DFT results

According to r2SCAN on r2SCAN+rVV10 geometries, a surface Cu atom (bonded to 9 Cu, and to Zr of the adsorbate; 0.1 Å above the adsorbate-free surface's top heavy atom) beside intact adsorbed Zr(NMe2)4 on clean Cu(111) (adsorbate coverage of 0.67 per nm²) has a net Bader charge of the copper atom in the ground state of -0.11 e and a Bader charge on Cu in the core-hole state, including the charge of the hole of 0.37 e.